DFT results

formula & symmetry & functional & remark & result \\
\hline
Ba$_2$Au$_6$InSi & R$\bar{3}$m & DFT-r2SCAN & metallic, and in good metals electrons carry most of the heat & B/G ratio 3.38; P-wave velocity V$_P$ 3.05 km/s; transverse speed of sound 1.40 km/s; v$_m$ 1.58 km/s; θ$_D$ 161 K; minimum lattice thermal conductivity κ$_{min}$ 0.38 W/(m·K) \\
Sc$_2$Au$_4$ZnIn & R$\bar{3}$m & DFT-r2SCAN & - & mean atomic volume 18.3 Å3/atom \\